First-principles data

We ran PBEsol ΔSCF on r²SCAN+rVV10 geometries on a C atom (in C3H7Cl3MoO; bonded to H, O and 2 C) of the adsorbed product of the step O-MoCl4* + iPrOH → O-MoCl3(OiPr)* + HCl (earlier: MoCl5 binds at O-H and loses Cl as HCl) on α-cristobalite SiO2(101) with 4.9 single silanols per nm² (coverage 0.61 per nm²) (remark: not checked against measurements; the product may have lower forms) and found that its core-level C 1s binding-energy shift (relative to C bonded to H, O and 2 C in gaseous iPrOH) is 0.07 eV.